DFT results

Calculations on SrPd2Be2 (I4/mmm) with DFT-PBEsol yield a crystal density of 6.31 g/cm3 and a Fermi-level density of states of 0.28 per eV per atom.
With DFT-r2SCAN, we obtain for Ta6GaSn (Pm-3) a crystal density of 14.77 g/cm3, an energy above the convex hull of competing phases of 84 meV atom⁻¹, an energy of cohesion of 6.82 eV atom⁻¹ and a Fermi-level density of states of 1.47 per eV per atom.
With DFT-PBEsol, we obtain for SrPt3Be2 (P6/mmm) a crystal density of 12.50 g/cm3 and a Fermi-level density of states of 0.30 per eV per atom.
With r²SCAN+rVV10, we obtain for YAs2O4I (Amm2) a crystal density of 5.22 g/cm3 and an energy of cohesion of 4.88 eV atom⁻¹.
With r²SCAN+D4, we obtain for TaNbNF7 (Ima2) a crystal density of 4.75 g/cm3.
With r²SCAN+rVV10, we obtain for ZrTi2Pt (P42/mmc) a crystal density of 9.21 g/cm3, an energy of cohesion of 6.09 eV atom⁻¹ and a Fermi-level density of states of 0.868 per eV per atom.
Calculations on Ir2GaSi (Fm-3m) with DFT-r2SCAN yield a crystal density of 14.77 g/cm3, an energy above the convex hull of competing phases of 297 meV atom⁻¹, an energy of cohesion of 5.76 eV atom⁻¹ and a Fermi-level density of states of 0.38 per eV per atom.
With DFT-r2SCAN, we obtain for Ga(NH2)I2 (P212121) a crystal density of 3.65 g/cm3, an energy above the convex hull of competing phases of -46 meV atom⁻¹ and an energy of cohesion of 3.06 eV atom⁻¹.
With rev-vdW-DF2, we obtain for ZnBe2Br6 (Pmm2) a crystal density of 4.07 g/cm3 and an energy above the convex hull of competing phases of 18 meV atom⁻¹.
With r²SCAN+rVV10, we obtain for Ga3Sb2As (Cmc21) a crystal density of 5.53 g/cm3 and an energy of cohesion of 3.20 eV atom⁻¹.
With DFT-r2SCAN, we obtain for Mg2CdIn (P4/mmm) a crystal density of 5.22 g/cm3, an energy above the convex hull of competing phases of 14 meV atom⁻¹ and a Fermi-level density of states of 0.36 per eV per atom.
Calculations on Li2HgO2 (I4/mmm) with r²SCAN+rVV10 yield a crystal density of 5.97 g/cm3 and an energy of cohesion of 3.43 eV atom⁻¹.
Calculations on KScO2 (P63/mmc) with r²SCAN+rVV10 yield a crystal density of 3.57 g/cm3 and an energy of cohesion of 5.80 eV atom⁻¹. In the lab, KScO2 (α-NaFeO2 type, R-3m) shows a density of 3.46 g/cm³ (powder).
With DFT-r2SCAN, we obtain for Cs2Rb2HgO2 (P3m1) a crystal density of 4.93 g/cm3, an energy above the convex hull of competing phases of 58 meV atom⁻¹ and an energy of cohesion of 2.19 eV atom⁻¹.
With DFT-r2SCAN, we obtain for yttrium indate (YInO3) (Pnma) a crystal density of 6.47 g/cm3, an energy above the convex hull of competing phases of 44 meV atom⁻¹ and an energy of cohesion of 5.83 eV atom⁻¹.
Calculations on CoB2N2 (P3m1) with DFT-r2SCAN yield a crystal density of 5.13 g/cm3, an energy above the convex hull of competing phases of 229 meV atom⁻¹, an energy of cohesion of 6.21 eV atom⁻¹ and a Fermi-level density of states of 0.16 per eV per atom.
With r²SCAN+rVV10, we obtain for K2Zr3O7 (P21/m) a crystal density of 4.07 g/cm3, an energy above the convex hull of competing phases of 52 meV atom⁻¹ and an energy of cohesion of 6.57 eV atom⁻¹. Experimentally, K2Zr3O7 (pseudocubic) has a density of 4.1 g/cm³ (293 K, pycnometry).
With DFT-r2SCAN, we obtain for Nb3CP (Cmcm) a crystal density of 7.58 g/cm3, an energy above the convex hull of competing phases of 12 meV atom⁻¹, an energy of cohesion of 6.89 eV atom⁻¹ and a Fermi-level density of states of 0.54 per eV per atom.
With DFT-r2SCAN, we obtain for LiBa4Nb3O12 (R3m) a crystal density of 6.02 g/cm3, an energy above the convex hull of competing phases of 35 meV atom⁻¹ and an energy of cohesion of 6.27 eV atom⁻¹.
With r²SCAN+rVV10, we obtain for CsK4Bi2 (R-3m) a crystal density of 3.67 g/cm3, an energy above the convex hull of competing phases of 33 meV atom⁻¹ and an energy of cohesion of 1.86 eV atom⁻¹.
With DFT-PBEsol, we obtain for SrBi2Sb (P4/mmm) a crystal density of 8.69 g/cm3 and a Fermi-level density of states of 0.46 per eV per atom.
With DFT-r2SCAN, we obtain for TiGeO4 (I41md) a crystal density of 5.17 g/cm3, an energy above the convex hull of competing phases of 50 meV atom⁻¹ and an energy of cohesion of 5.84 eV atom⁻¹.
With DFT-PBEsol, we obtain for InVO4 (I41/amd) a crystal density of 5.21 g/cm3. In the lab, InVO4 (phase not stated) shows a density of 4.61 g/cm³ (crystalline phase).
Calculations on ordered Sr0.5Ca0.5Cu (P-6m2) with r²SCAN+rVV10 yield a crystal density of 3.73 g/cm3, an energy above the convex hull of competing phases of 12 meV atom⁻¹, an energy of cohesion of 3.16 eV atom⁻¹ and a Fermi-level density of states of 0.54 per eV per atom.
Calculations on yttrium nickel borocarbide (YNi2B2C) (I4/mmm) with DFT-r2SCAN yield a crystal density of 6.18 g/cm3, an energy above the convex hull of competing phases of -29 meV atom⁻¹, an energy of cohesion of 6.13 eV atom⁻¹ and a Fermi-level density of states of 0.55 per eV per atom.
With r²SCAN+D4, we obtain for anhydrous lithium hydroxide (LiOH) (P4/nmm) a crystal density of 1.54 g/cm3 and an energy above the convex hull of competing phases of -72 meV atom⁻¹. As measured, it has a density of 1.45 g/cm³ (tetragonal).
Calculations on Mg2MnRh5B2 (P4/mbm) with DFT-r2SCAN yield a crystal density of 8.28 g/cm3, an energy above the convex hull of competing phases of -28 meV atom⁻¹, an energy of cohesion of 5.21 eV atom⁻¹ and a Fermi-level density of states of 0.30 per eV per atom.
With DFT-PBEsol, we obtain for CuPSe3 (P-31m) a crystal density of 5.17 g/cm3 and a Fermi-level density of states of 0.73 per eV per atom.
With DFT-r2SCAN, we obtain for SrAu2Si2 (I4/mmm) a crystal density of 9.00 g/cm3, an energy above the convex hull of competing phases of 7 meV atom⁻¹, an energy of cohesion of 4.12 eV atom⁻¹ and a Fermi-level density of states of 0.30 per eV per atom.
With r²SCAN+rVV10, we obtain for TlAuTe (P63/mmc) a crystal density of 10.03 g/cm3, an energy of cohesion of 3.08 eV atom⁻¹ and a Fermi-level density of states of 0.027 per eV per atom.
With DFT-r2SCAN, we obtain for monazite-type lanthanum orthoarsenate a crystal density of 5.53 g/cm3, an energy above the convex hull of competing phases of -186 meV atom⁻¹ and an energy of cohesion of 5.64 eV atom⁻¹.
With DFT-r2SCAN, we obtain for Zr2Nb5Zn (P4mm) a crystal density of 7.90 g/cm3, an energy above the convex hull of competing phases of 53 meV atom⁻¹ and a Fermi-level density of states of 1.13 per eV per atom.